DFT-PBEsol predicts that Ca6Ge2SO in C2/m has an average bond length from O to its 6 closest atoms of 2.391 angstrom and an average bond length from S to its 6 closest atoms of 2.651 angstrom.